DFT results

crystal; symmetry; case; functional; remark; result
ordered Mg0.25Hg0.75S (110); P-43m; top layer MgHgS2, then Hg2S2, from the bulk band edges; r2SCAN+rVV10; -; electron affinity 5.22 eV
RbLiO (001); Pnma; top layer Rb, then O; r²SCAN; -; tensile surface stress averaged over directions 0.0 N/m
La2WO6; Pmn21; F on O's site, site 2a at 0 0.01 0.54, in the growth that favours it most; r2SCAN with HSE06 band edges; further charges may be stable; formation energy with Fermi level in mid gap -1.25 eV
Nb2VSe4 (100); C2/m; top layer half a plane of V, then Se; r²SCAN; -; outer atoms move out from slab middle (V) -0.38 Å
zinc sulfide; P3m1; chlorine-for-sulfur substitution, at (0, 0, 0.34) on Wyckoff site 1a, growth optimized to form this defect; r2SCAN with HSE06 band edges; -; formation energy with Fermi level in mid gap 0.25 eV
NpGa2; P6/mmm; (10-10) surface, ending in Ga over Np; r²SCAN; -; surface energy 1.49 J/m²
tetragonal lanthanum oxyfluoride; -; hole self-trapping; r²SCAN; -; "trapping energy 0.68 eV; level above valence band 1.95 eV; distortion energy 1.27 eV"
ZnTi(BO3)2; P2_1/c; silicon-for-boron substitution; r2SCAN with HSE06 band edges; further charges may be stable; "zero phonon line (hole capture at charge 0) 3.34 eV; relaxation energy (hole capture at charge 0) 0.83 eV; mean phonon energy (hole capture at charge 0) 99 meV; lower bound on the Huang Rhys factor (hole capture at charge 0) 8.3; classical barrier to nonradiative capture (hole capture at charge 0) 1.90 eV; emission peak if radiative (hole capture at charge 0) 2.51 eV"
Ba3Al10GeO20 (010); C2/m; top layer 2 O, then 2 Al; r²SCAN; -; "filled surface states above valence top 0.57 eV; empty surface states below conduction bottom 0.87 eV; tensile surface stress averaged over directions -0.9 N/m"
cubic Rb2TiF6; Fm-3m; (331) surface, ending in 2 F over RbF; r²SCAN; -; surface energy 0.15 J/m²
wurtzite CdTe; P63mc; Li on Cd's site; DD-RSH-CAM; further charges may be stable; "transition level above valence band (+1/-1) 0.12 eV; transition level below conduction band (+1/-1) 1.90 eV"
D1a MoNi4 (101); -; top layer Ni, then Ni and Mo; r²SCAN; -; tensile surface stress averaged over directions 2.1 N/m